compound  space group  case  method  remark  result
triclinic MgPb3Sn2Te6  P-1, #2  neutral Te-site vacancy (next to 2 Mg, 3 Pb and 1 Sn), supercell of 36 atoms  r2SCANh  -  computed largest eigenvalue gap in the neighborhood of the Fermi level 1.219 eV; computed electronic gap between occupied and empty levels 1.219 eV
monoclinic B7P4AsSb2  Cm, #8  -  r2SCAN  -  length of lattice vector a 14.77 Å; unit-cell edge length b 3.369 Å; unit cell dimension c 8.269 Å
tetragonal NaCuC2(110)  P4/mmm, #123  d_slab = 13.1 Å  HLE17  -  IP 6.32 eV
orthorhombic TiV2Mn  Immm, #71  -  MACE-MPA-0 (machine-learned potential)  -  ΔEf -0.18 eV per atom
NbWSSe3  Pmn21  sheet, 1 layer  r2SCAN+D3(BJ)  -  energy of cleavage 0.48 J/m²
monoclinic InGa4As4Sb  Cm, #8  neutral As-site vacancy (site 4 of 4), relative to the pure elements, supercell of 30 atoms  rVV10  doubtful: it includes the strain energy of another functional's geometry  E_f 2.54 eV
monoclinic Sr2As5P  Cm, #8  -  r2SCAN  -  average DOS within approximately ±0.4 eV of the Fermi level 0.075 states/eV per atom; alloy formation enthalpy from the C2/m parent compounds SrP3 and SrAs3 8.821 meV/atom
trigonal SrLaPd2As2  P-3m1, #164  -  PBEsol  -  B0 85 GPa
monoclinic Cs2Rb2RhO4  Cm, #8  -  MACE-MPA-0 (machine-learned potential)  -  average volume per atom 24.1 Å³ per atom
monoclinic Y2Sc6AlGaN10  C2, #5  -  evGW0@PBEsol  -  computed bandgap 1.27 eV
trigonal HfNiCuIn  P-3m1, #164  neutral Cu on the Ni site, relative to the pure elements, supercell of 32 atoms  r2SCAN+rVV10  -  E_f 0.39 eV
cubic Rb2NaRuF6(110)  Fm-3m, #225  d_slab = 6.0 Å  PBEsol+DMFT  -  long-time d-shell moment in the paramagnet (maximum over sites) 0.956 μ_B; maximum instantaneous local moment of a d shell 1.224 μ_B